Task: estimate the r2SCAN, averaged at 300 K, over all directions result for orthorhombic Li2ZnGeS4 (#31).
Answer: avg. m_h* 1.13 m_0

Q: What does r2SCAN+rVV10, without spin-orbit coupling, averaged at 300 K, over all directions give for tetragonal Cs2AuI5 (#107)?
A: The avg. m_h* is 0.44 m_0.

Q: What does r2SCAN, without spin-orbit coupling, averaged at 300 K, over all directions give for monoclinic Ca7Ag16CdTe16 (#10)?
A: The avg. m_h* is 0.63 m_0.

As measured, TiO2 (anatase, I41/amd) has a hole mass of 0.8 m_e.
Task: estimate the r2SCAN, averaged at 300 K, over all directions result for TiO2 (Pbcn).
Answer: avg. m_h* 4.07 m_0

Q: What does r2SCAN+rVV10, averaged at 300 K give for rutile-type ZrO2 (P42/mnm)?
A: The avg. m_h* is 1.92 m_0.

Task: estimate the r2SCAN+rVV10, without spin-orbit coupling, averaged at 300 K, over all directions result for LiBaTeF (P4/nmm).
Answer: avg. m_h* 0.87 m_0

Task: estimate the r2SCAN, averaged at 300 K, over all directions result for cubic Na3B3C20 (#223).
Answer: avg. m_h* 1.41 m_0

Q: What does r2SCAN+rVV10, without spin-orbit coupling, averaged at 300 K, over all directions give for Cs2Ge2Se5 (I-42m)?
A: The avg. m_h* is 1.14 m_0.

Q: What does r2SCAN+rVV10, without spin-orbit coupling, averaged at 300 K, over all directions give for tetragonal Mg4MnO5 (#87)?
A: The avg. m_h* is 3.15 m_0.

Task: estimate the r2SCAN+rVV10, averaged at 300 K result for trigonal Dy3CdO2(BH4)2Br3F2 (#143).
Answer: avg. m_h* 1.87 m_0

Q: What does r2SCAN, averaged at 300 K, over all directions give for tetragonal ordered Mg0.5Zn0.5O (#123)?
A: The avg. m_h* is 0.92 m_0.

Q: What does r2SCAN, without spin-orbit coupling, averaged at 300 K, over all directions give for orthorhombic InAsO3 (#62)?
A: The avg. m_h* is 2.71 m_0.

Q: What does r2SCAN, averaged at 300 K, over all directions give for CaC2-type BaO2?
A: The avg. m_h* is 2.94 m_0.

Task: estimate the r2SCAN+rVV10, without spin-orbit coupling, averaged at 300 K, over all directions result for tetragonal Cs4AuI3 (#123).
Answer: avg. m_h* 1.66 m_0

Task: estimate the r2SCAN+rVV10, without spin-orbit coupling, averaged at 300 K, over all directions result for Sm6MoO12 (R-3).
Answer: avg. m_h* 3.37 m_0

Task: estimate the r2SCAN+rVV10, averaged at 300 K result for tetragonal Pb4Zr3TiO12 (#107).
Answer: avg. m_h* 0.63 m_0